Computed values

Calculations on the initial uptake of HfI4 after the inhibitor butanal (100 Pa; a full layer wherever it stays) on bare Ru(0001) versus amorphous SiO2 with 4.1 OH per nm² (precursor at 10 Pa) with transition-state theory on r2SCAN+rVV10 (no better than guessing on published processes) (remark: this method missed its lab check on sticking probabilities; first steps on ideal surfaces, not a film's selectivity; one patch of a glass that a learned potential made; the limits are for a further step that takes 1 s or no time; the reference surface relaxed to a lower form; the slab has a lower form; this approach missed its lab check on selectivity; uptake on Ru(0001) is rough) yield a minimum log10 ratio of the uptake rate on Ru(0001) to that on SiO2 at 350 °C of -4.4 and an upper limit of the common logarithm of the uptake rate on Ru(0001) divided by that on SiO2, 350 °C of -3.2.